| crystal | symmetry | system | method | remark | electron band mass [m₀] |
|---|---|---|---|---|---|
| SnCdS2 | P-6m2, No. 187 | - | vdW-DF2 | doubtful: the gap is so narrow that the bands may be inverted | 0.23 |
| AuReO4 | I4_1/a, No. 88 | same cell size and shape as AgReO4 | LAK | - | 0.63 |
| ordered Sn0.5Si0.5O2 | F-43m, No. 216 | - | WC | - | 0.45 |
| cubic LAO | - | (001) in-plane biaxial strain of -0.5% | DFT (PBE) | - | 0.55 |
| ordered Cd0.25Mg0.75O | Pm, No. 6 | - | DFT-LDA | - | 0.27 |
| ordered GaSe0.875S0.125 | P3m1, No. 156 | - | PBE+D3(BJ) | - | 0.13 |
| WMoSe2Te2 | P3m1, No. 156 | (0001) in-plane biaxial strain of -1% | MS2 | - | 0.51 |
| MgCd2ZnS4 | Pm | - | r2SCAN+D4 | - | 0.21 |